First-principles data

We ran WC on Bi2SnHg in Fm-3m (at 3 GPa) and found that its calculated E_g is 0.00 eV.

When Zn3Pd2Y in P6/mmm is calculated with HSE06 (remark: without LO-TO splitting), the top zone-centre optical mode is 252 cm^-1.

When C8H9NSe in P-1 is calculated with SevenNet-0 (machine-learned potential) (remark: doubtful: it includes the strain energy of another functional's geometry), the enthalpy of formation is -0.11 eV per atom.

When Bi3PtRh4La2 in P-4m2 is calculated with AM05, the enthalpy of formation is -0.49 eV per atom.

We ran GLLB-SC on CuSc5Se6S2 in R3m (+1% biaxial strain in the (0001) plane) and found that its calculated E_g is 2.12 eV.

When Nb3TiC2P2 in P3m1 is calculated with r2SCAN+rVV10+SOC, the enthalpy of formation is -1.02 eV per atom.

When ZnSc2GdN in P4/mmm (at 5 GPa) is calculated with PBEsol+SOC, the magnetization M is 1.47 μB per atom.

We ran HSE06+D3 on carbon dioxide-III in Cmce (at 4 GPa) and found that its calculated direct band gap is 9.419 eV and its hole conductivity effective mass (directional harmonic mean) is 2.169 m0.

When NbScBa2O6 in Amm2 is calculated with LDA, the calculated direct band gap is 1.494 eV.

We ran PBEsol on WMo2Si3C6 in P3m1 and found that its D(E) averaged from about 0.4 eV below to about 0.4 eV above E_F is 0.402 states/eV per atom.

We ran GAM on MnCs2F2I4 in I4/mmm and found that its calculated E_g is 0.00 eV.

We ran WC on CoReSi in P-62m (remark: doubtful: it includes the strain energy of another functional's geometry) and found that its enthalpy of formation is -0.36 eV per atom.